compound	symmetry	system	theory	computed Eg^dir [eV]
Cd3Sn3S4Se2	P3m1	on the lattice of Pb3Sn3S4Se2	HSE06	0.868